crystal  symmetry  theory  remark  highest spin moment of any atom [μ_B]
VCr2AlO6  R3  PBE+U  not the ground state  3.039
β-cobalt aluminide  -  DFT (LDA)  doubtful  0.000
K4VBi2  Cmcm  DFT-PBE  -  2.690
Li3Na3NiO4  P63mc  PBE+U  -  1.740